* BaSrTaNbO6 [F-43m]: mBEEF (remark: doubtful: the cell and its end members may not have kept one structure) energy of mixing from Ba2TaNbO6 and Sr2TaNbO6 in the Fm-3m structure 3.605 meV/atom